{"formula": "bare C54-TiSi2(001)", "case": "C atom (bonded to 3 H and N; C-N 1.47 Å; one of 3 alike) of intact adsorbed W(NtBu)2(NMe2)2, coverage 0.64 per nm²", "xc": "PBEsol ΔSCF on r2SCAN+rVV10 geometries", "remark": "not checked against measurements; the thin slab distorts; the surface is metastable, as it has a lower form; partly dissociated, with a bond stretched by over 18%; a bond of the surface opens", "core-level C 1s binding-energy shift (relative to C bonded to 3 H and N in gaseous W(NtBu)2(NMe2)2, after adding the adsorbate-free surface's work function) [eV]": -1.84}
{"formula": "m-zirconium oxide", "case": "C–Al complex (C_O–Al_Zr), charge 0, spin 1/2, on the O site with 3 Zr at a mean 2.09 Å, about C1 symmetry, nucleus: Zr with 7 O at 2.06 to 2.29 Å and 1 C at 2.78 Å, 2.78 Å from the atom with the most spin", "xc": "HSE", "remark": "this charge is never the stable one; the isotropic part is numerically unsure by about 3 MHz; the isotropic part lacks core polarization", "isotropic component of the ⁹¹Zr hyperfine tensor [MHz]": 11.6}
{"formula": "Li substituting for Ti in amorphous Ti47N33O20", "case": "mean value over the sites sampled", "xc": "r²SCAN", "remark": "a learned potential made the glass", "Bader charge of Li [e]": 0.88, "Li Bader volume [Å3]": 2.9, "μ(Li) [μB]": 0, "distance from Li to its nearest neighbor [Å]": 1.98}
{"formula": "a single Fe adatom on bare InAs(110)", "xc": "rev-vdW-DF2", "remark": "the same calculation in r2SCAN+rVV10 missed its lab check on metal adatoms; the adatom is metastable, as it's lower once it enters or rearranges the surface; it lies within the top layers, so is no ordinary adatom; functionals disagree on its spin", "Eb of the adatom relative to the free atom (negative = bound) [eV]": -2.669}